Computed values

crystal, case, method, remark, result
"Si(100)(2×1) with 0.5 ML NH2 and 0.5 ML H paired on each dimer, with NH2 confined to one side of the row", surface Si atom (bonded to H and 3 Si; 1.7 Å below the surface's top heavy atom; one of 4 alike), r2SCAN ΔSCF on r2SCAN+rVV10 geometries, -, "core-level Si 2p3/2 binding energy (from the vacuum level, calibrated to one measured line) 103.53 eV; core-level Si 2p3/2 binding-energy shift (relative to the substrate's own line) 0.28 eV; initial-state part of the Si 2p3/2 shift (relative to the substrate's own line) 0.02 eV; final-state (screening) part of the Si 2p3/2 shift (relative to the substrate's own line) 0.26 eV"
bare (0001) β-Si3N4, "surface Si atom (bonded to 4 N; 0.6 Å below the adsorbate-free surface's top heavy atom) beside reacted WF6 (split into F4W (on N and Si) and 2 × F (on Si)), 0.67 nm⁻² coverage", PBEsol ΔSCF on r2SCAN+rVV10 geometries, "its lab check passed, but had no case like this; the surface is metastable, as it has a lower form; other products may be lower", "core-level Si 2p3/2 binding energy (from the vacuum level of the adsorbate-free surface, calibrated to one measured line) 107.42 eV; core-level Si 2p3/2 binding-energy shift (relative to the substrate's own line) 0.69 eV"
OH-terminated α-cristobalite SiO2(101) bearing 4.9 single Si–OH groups per square nanometer, "Si atom (in SiH3; bonded to 3 H, and to O of the surface) of the adsorbed product of the step O-H* + Si2H6 → O-SiH3* + SiH4, 0.61 nm⁻² coverage", r2SCAN ΔSCF on r2SCAN+rVV10 geometries, "its lab check passed, but had no case like this; the product may have lower forms", "core-level Si 2p3/2 binding energy (from the vacuum level of the adsorbate-free surface, calibrated to one measured line) 107.40 eV; core-level Si 2p3/2 binding-energy shift (relative to the substrate's own line) -1.25 eV; initial-state part of the Si 2p3/2 shift (relative to the substrate's own line) -1.32 eV; final-state (screening) part of the Si 2p3/2 shift (relative to the substrate's own line) 0.07 eV"
bare (001) surface of C54-TiSi2, "Si atom (in Cl3Si; bonded to 3 Cl, and to Si of the surface) of reacted SiCl4 (split into Cl3Si (on Si and Ti) and Cl (on Ti)), 0.64 nm⁻² coverage", r2SCAN ΔSCF on r2SCAN+rVV10 geometries, "its lab check passed, but had no case like this; the thin slab distorts; the surface is metastable, as it has a lower form; other products may be lower", "core-level Si 2p3/2 binding energy (from the Fermi level, calibrated to one measured line) 102.13 eV; core-level Si 2p3/2 binding-energy shift (relative to the substrate's own line) 3.16 eV; initial-state part of the Si 2p3/2 shift (relative to the substrate's own line) 2.67 eV; final-state (screening) part of the Si 2p3/2 shift (relative to the substrate's own line) 0.49 eV"